HSE06 on r2SCAN geometries predicts that an O atom (bonded to 1 Ga and 2 Zn; 3.46 Å from the defect) at an O vacancy (charge 0; the missing O was bonded to 2 In and 1 Zn; nearest metals Zn at 1.6 Å, In at 1.9 Å, In at 2.5 Å, Ga at 3.0 Å and Ga at 3.5 Å) in low-density a-InGaZnO4 (ρ = 4.75 g/cm³) (remark: such values missed their lab check; a learned potential made the glass) has a quadrupole coupling C_Q of ¹⁷O of 4.92 MHz.